Computed values

formula & case & method & Co-F distance [Å] & Co-N distance (center to ligand) [Å] & F-Co-N angle [degrees] & N-Co-N angle [degrees] \\
\hline
gaseous CoF(iPr-amd) & name: (N,N'-diisopropylacetamidinato)fluorocobalt & ωB97X-D3(BJ) & 1.795 & 1.994 & 145 & 67 \\